DFT results

LaIn<sub>3</sub> (space group Pm-3m) / LDA+U / volume: 25.3 Å³ per atom